DFT results

When cubic YMnAl4(111) (F-43m) is calculated with r2SCAN, the surface energy γ is 0.82 J/m².
We ran r2SCAN on orthorhombic RaSnWO6 (Pnma) and found that its density ρ is 6.77 g/cm^3, its energy above the convex hull of competing phases is 85 meV atom⁻¹ and its cohesive energy per atom is 5.73 eV/atom.
When orthorhombic LiCaAs(111) (Pnma) is calculated with r2SCAN, the surface energy γ is 0.87 J/m².
When trigonal Mg2Sc2Te5 (P-3m1) is calculated with r2SCAN+rVV10, the cell volume per atom is 32.7 Å^3/atom.
We ran r2SCAN on hexagonal ordered CoGa0.5Al0.5 (P-6m2) and found that its density ρ is 7.16 g/cm^3, its cohesive energy per atom is 4.13 eV/atom and its electronic density of states at the Fermi level N(EF) is 0.387 per eV per atom.
When rhombohedral Y2ScZrO5N (R3m) is calculated with r2SCAN, the formation enthalpy is -3.45 eV/atom.
When orthorhombic ZrAsP (Pnma) is calculated with r2SCAN+rVV10, the cell volume per atom is 18.0 Å^3/atom.
When Ag2HgGeTe4 (P-42c) is calculated with r2SCAN+rVV10, the density ρ is 6.54 g/cm^3, the energy above the convex hull of competing phases is 32 meV atom⁻¹, the cohesive energy per atom is 2.71 eV/atom and the electronic density of states at the Fermi level N(EF) is 0.14 per eV per atom.
When Fe2CuGe (P4/mmm) is calculated with r2SCAN (remark: the magnetic order is undecided), the max. atomic moment is 2.74 μB, the magnetization is 1.23 T, the absolute value of the spin polarization at EF is 7 % and the ferromagnetic stabilization energy relative to the lowest competing magnetic order is 0.0 meV per magnetic atom.
When triclinic KCu2Cl4F (P-1) is calculated with r2SCAN, the formation enthalpy is -1.33 eV/atom.
We ran spin-polarised G₀W₀@HSE06 on rhombohedral FeVO3 (R32) (start: HSE06) and found that its E(lowest unoccupied d) − E_CBM (G₀W₀/HSE06) is 0.00 eV.
When Ta4Mo2Fe7 (R-3m) is calculated with r2SCAN, the max. atomic moment is 2.59 μB, the magnetization is 0.00 T, the absolute value of the spin polarization at EF is 0.00 % and the ferromagnetic stabilization energy relative to the lowest competing magnetic order is -36 meV per magnetic atom.